Calculated properties

4H-SiC, Be(Si)–B(C) complex, 4H polytype, charge -1, on the C site with 4 Si at 1.89 Å and the Si site with 4 C at 1.89 to 1.90 Å, atom: Be with 3 C at 1.80 Å, part of the defect; r²SCAN; Bader charge of Be (ground state): 1.62 e